PBEsol predicts that the beta-CuI(10-10) surface in P6₃mc (3.6 Å thin film) has an electron affinity of 2.8 eV. Measurements on CuI (F-43m) find an electron affinity of 3 eV.